First-principles data

crystal  space group  theory  transverse speed of sound in a polycrystal [km/s]  elastic Debye temperature [K]
Mo2Ba4SO7  #12  PET-MAD-S 1.6 (machine-learned potential)  2.749  357.5
Zn4As5P3  #1  PET-OMat-S+D3(BJ) (machine-learned potential)  2.806  331.7
In3Al2AgSe8  #81  r²SCAN  1.835  202.3
CoAg2Al2  R3m  GGA-PBEsol  2.359  322.0
SnZn4Ge3N8  #1  PET-OMat-S+D3(BJ) (machine-learned potential)  3.720  538.7
TiTaNbHfC4  #2  MACE-MPA-0 (machine-learned potential)  4.558  668.9
MgCu2SiSe3Te  Cm  GGA-PBEsol  2.159  254.2
Ti3Zr2O5  #12  MACE-MPA-0 (machine-learned potential)  3.614  522.8
GaIn3ScN5  #44  GGA-PBEsol  2.965  407.6
InGa4P3As2  Imm2  PET-MAD-S 1.6 (machine-learned potential)  2.957  347.2
Ni2Co5Fe  #139  GGA-PBEsol  3.418  518.8
Hg2Zn4S2TeSe3  Cm  Stillinger-Weber (force field)  2.117  243.6